First-principles data

| Crystal | Case | Method | Remark | log₁₀ of the uptake selectivity ratio, TiN(100) over Si3N4, at 150 °C | log₁₀ of the uptake selectivity ratio, TiN(100) over Si3N4, at 250 °C |
|---|---|---|---|---|---|
| clean TiN(100) versus NH2/NH-terminated amorphous Si3N4 (4.3 and 4.3 nm⁻², respectively) | initial uptake of RuO4 after the inhibitor CF3COOH (100 Pa; a full layer wherever it stays), partial pressure of the precursor: 10 Pa | transition-state theory on r2SCAN+rVV10 (no better than guessing on published processes) | this method missed its lab check on sticking probabilities; first steps on ideal surfaces, not a film's selectivity; one patch of a glass that a learned potential made; the slab has a lower form; this approach missed its lab check on selectivity; uptake on Si3N4 is rough; uptake on TiN(100) is rough | 21.0 | 16.8 |